Calculated properties

Crystal	Symmetry	System	Theory	Result
monoclinic PtNi₄CuAl₆	Pm, #6	[010] axis strained uniaxially by +1.5%	PBEsol	electronic density of states near the Fermi level (within about 0.4 eV) 0.327 states/eV per atom; strain energy 0.734 meV/atom; uniaxial tensile stress (negative in compression) 1.171 GPa
trigonal GeSi₅	P3m1, #156	(0001) in-plane biaxial strain of +2.25%	HSE06@PBE	computed minimum direct band gap 1.545 eV